DFT results

[r2SCAN meta-GGA] InGaZnO₄ quenched into the amorphous state at 3 K ps⁻¹, In atom (bonded to 6 O; 3.60 Å from the defect) at interstitial H (charge +1; as a hydroxyl; nearest metals Ga at 2.3 Å, Ga at 2.7 Å, In at 2.8 Å, Zn at 2.9 Å and In at 3.0 Å) (remark: not checked against measurements; a learned potential made the glass; includes a lasting rearrangement of the glass; without the cell's charged background, about 0.2 eV higher per unit of positive charge; with the core hole its sign may differ): initial-state contribution to the In 1s binding energy shift from the average over In atoms in the defect-free film = -0.59 eV, initial-state In 1s core-level binding energy shift relative to the same atom in the defect-free structure = -0.14 eV